Simulation summary

With SCAN+rVV10, we obtain for RuCo3Ni3Zn (Fmm2) (remark: doubtful: it includes the strain energy of another functional's geometry) an energy of mixing from RuNi6Zn and RuCo6Zn in the P4/mmm structure of -12.97 meV/atom.